{"compound": "orthorhombic Ru₅NiMoTi", "space_group": "Pmm2", "method": "PBEsol", "R at 589 nm [%]": 70.75, "refractive index at 193 nm": 0.819}
{"compound": "YPd5S", "space_group": "P4/mmm", "method": "r2SCAN", "R at 589 nm [%]": 52.33, "refractive index at 589 nm": 2.953, "absorption index k at 589 nm": 3.025, "refractive index at 193 nm": 1.225, "absorption index k at 193 nm": 1.866}
{"compound": "tetragonal SnPbIn₂Rb₂", "space_group": "P4mm", "method": "PBEsol", "remark": "doubtful", "R at 589 nm [%]": 44.06, "absorption index k at 589 nm": 2.182}
{"compound": "tetragonal HfCdF₆", "space_group": "P4/mmm", "system": "-2.25% (001) biaxial strain", "method": "HLE17", "remark": "doubtful: differences from other cells or methods may come from unequal k-meshes, smearings or other settings", "R at 589 nm [%]": 2.051, "refractive index at 589 nm": 1.334, "absorption index k at 589 nm": 0.002}
{"compound": "monoclinic C₂H₃HgClN", "space_group": "P2₁/m", "method": "r2SCAN+D3(BJ)", "R at 589 nm [%]": 8.017, "refractive index at 589 nm": 1.782, "absorption index k at 589 nm": 0.100, "refractive index at 193 nm": 1.846, "absorption index k at 193 nm": 1.030}
{"compound": "monoclinic Hg₄Se₃S", "space_group": "Cc", "method": "rev-vdW-DF2", "remark": "doubtful: the cells may differ in a second way, such as a distortion that only some of them made, so their differences needn't come from the stated change", "R at 589 nm [%]": 41.30}
{"compound": "trigonal Al₄AgNi", "space_group": "P3m1", "method": "PBEsol", "R at 589 nm [%]": 72.98, "refractive index at 589 nm": 2.543, "absorption index k at 589 nm": 5.009, "refractive index at 193 nm": 0.614, "absorption index k at 193 nm": 2.041}
{"compound": "Ag2AsOF5", "space_group": "Imm2", "system": "+2% biaxial strain in the (001) plane", "method": "DD-RSH-CAM", "R at 589 nm [%]": 2.814, "refractive index at 589 nm": 1.403, "absorption index k at 589 nm": 0.000, "refractive index at 193 nm": 1.500, "absorption index k at 193 nm": 0.001}
{"compound": "tetragonal Ir₂Sr₂GeSi", "space_group": "P4mm", "method": "r2SCAN", "R at 589 nm [%]": 40.84, "refractive index at 589 nm": 2.429, "absorption index k at 589 nm": 2.160, "refractive index at 193 nm": 1.568, "absorption index k at 193 nm": 1.601}
{"compound": "tetragonal ZnSe", "space_group": "I4/mmm", "experimental value": "ZnSe (F-43m): refractive index 2.44 (in the infrared)", "method": "LDA", "R at 589 nm [%]": 33.77, "refractive index at 589 nm": 3.650, "absorption index k at 589 nm": 0.648, "refractive index at 193 nm": 1.487, "absorption index k at 193 nm": 1.980}
{"compound": "tetragonal Al₄FeCr₃", "space_group": "P4/mmm", "method": "mBEEF", "remark": "not the ground state", "R at 589 nm [%]": 47.41, "refractive index at 589 nm": 3.476, "absorption index k at 589 nm": 2.530, "refractive index at 193 nm": 2.385, "absorption index k at 193 nm": 2.073}
{"compound": "L12 TiAl3", "space_group": "Pm-3m", "method": "PBEsol", "R at 589 nm [%]": 51.32, "refractive index at 589 nm": 3.250, "absorption index k at 589 nm": 2.940, "refractive index at 193 nm": 0.714, "absorption index k at 193 nm": 3.074}
{"compound": "hexagonal Al₂PtHf₆", "space_group": "P-62m", "system": "+1.6% [1-100] uniaxial strain, lateral dimensions fixed", "method": "r2SCAN", "R at 589 nm [%]": 49.68, "refractive index at 589 nm": 3.785, "absorption index k at 589 nm": 2.682, "refractive index at 193 nm": 1.628, "absorption index k at 193 nm": 1.942}
{"compound": "orthorhombic Zn₂LaGeC", "space_group": "Cmcm", "method": "r2SCAN", "R at 589 nm [%]": 43.93, "refractive index at 589 nm": 3.074, "absorption index k at 589 nm": 2.309, "refractive index at 193 nm": 1.278, "absorption index k at 193 nm": 2.062}
{"compound": "orthorhombic NiSi", "space_group": "Pmmn", "system": "strained +3.38% in shear between [001] and [010]", "experimental value": "NiSi (Pnma): refractive index 1.541 (at 1549.8 nm, polycrystalline film)", "method": "r2SCAN", "R at 589 nm [%]": 52.23, "refractive index at 589 nm": 3.289, "absorption index k at 589 nm": 3.024, "refractive index at 193 nm": 1.920, "absorption index k at 193 nm": 2.660}
{"compound": "In3GaAs3Bi", "space_group": "Cm", "method": "PBEsol", "R at 589 nm [%]": 39.49, "refractive index at 589 nm": 3.696, "absorption index k at 589 nm": 1.544, "refractive index at 193 nm": 0.896, "absorption index k at 193 nm": 2.168}
{"compound": "RuAg3Co2", "space_group": "P3m1", "system": "on the lattice of RuNi3Co2", "method": "r2SCAN", "R at 589 nm [%]": 73.44, "refractive index at 589 nm": 2.446, "absorption index k at 589 nm": 4.996, "refractive index at 193 nm": 1.057, "absorption index k at 193 nm": 1.764}
{"compound": "N", "space_group": "P63/mmc", "experimental value": "N2 (solid): refractive index 1.22 (at 488 nm, 60 K)", "method": "r2SCAN+rVV10", "R at 589 nm [%]": 2.474, "refractive index at 589 nm": 1.373, "absorption index k at 589 nm": 0.000, "refractive index at 193 nm": 1.492, "absorption index k at 193 nm": 0.000}
{"compound": "tetragonal SnAl₂BaO₆", "space_group": "P4/mmm", "system": "using the BaTi₂SnO₆ cell parameters", "method": "r2SCAN", "R at 589 nm [%]": 11.76, "refractive index at 589 nm": 1.546, "absorption index k at 589 nm": 0.725, "refractive index at 193 nm": 2.364, "absorption index k at 193 nm": 0.862}
{"compound": "ThCuPO", "space_group": "P4/nmm", "system": "+2% biaxial strain in the (110) plane", "method": "WC", "R at 589 nm [%]": 46.10, "refractive index at 589 nm": 4.448, "absorption index k at 589 nm": 1.824, "refractive index at 193 nm": 2.060, "absorption index k at 193 nm": 2.137}
{"compound": "In3GaAs3P", "space_group": "P4/mmm", "method": "r2SCAN", "R at 589 nm [%]": 55.40, "refractive index at 589 nm": 5.209, "absorption index k at 589 nm": 2.857, "refractive index at 193 nm": 0.918, "absorption index k at 193 nm": 1.692}
{"compound": "orthorhombic Al₄CO₄", "space_group": "Cmc2₁", "system": "strained +2.25% in shear between [010] and [100]", "experimental value": "unstrained Al4CO4 (orthorhombic): refractive index 2.01 (at 589 nm, greatest principal value)", "method": "G0W0+BSE", "R at 589 nm [%]": 8.756, "refractive index at 589 nm": 1.841}
{"compound": "monoclinic ZrHfI₄Cl₂", "space_group": "C2", "system": "+2% biaxial (001) strain at constant perpendicular cell length", "method": "r2SCAN+D3(BJ)", "R at 589 nm [%]": 12.66, "refractive index at 589 nm": 2.103, "absorption index k at 589 nm": 0.055, "refractive index at 193 nm": 2.090, "absorption index k at 193 nm": 0.886}
{"compound": "rhombohedral CrLa₂MgO₆", "space_group": "R-3", "system": "+0.8% (0001) biaxial strain", "method": "PBEsol", "R at 589 nm [%]": 18.95, "refractive index at 589 nm": 2.530, "absorption index k at 589 nm": 0.161, "refractive index at 193 nm": 2.113, "absorption index k at 193 nm": 1.145}